Formula & Space group & Method & 450 nm reflectance [%] & 550 nm reflectance [%] & 633 nm reflectance [%] & 650 nm reflectance [%] \\
\hline
WFe3Al2 & P4/mmm & r²SCAN & 47 & 51 & 53 & 54 \\
LaMg2Ni2 & I4/mmm & r²SCAN & 64 & 59 & 61 & 61 \\
Sr2CaPd3Sb4 & P-4m2 & r²SCAN+rVV10 & 35 & 30 & 36 & 37 \\
V5Cr4Rh & P4/mmm & r²SCAN & 58 & 57 & 54 & 54 \\
Hf3Zr3TaN8 & R-3m & r²SCAN & 9 & 68 & 81 & 81 \\
La5In2Ge & Pbam & r²SCAN & 51 & 55 & 56 & 56 \\
Ba2RuCuN & P4/mmm & r²SCAN+rVV10 & 46 & 48 & 51 & 52 \\
MgHfB4 & Immm & r²SCAN & 45 & 41 & 45 & 45 \\